First-principles data

Ti6Ga2P (P-62m), Hf atom occupying a Ti lattice site (12-fold site), 1 in 18 | r2SCAN+rVV10 | DOS within ~0.4 eV of EF 0.853 states/eV per atom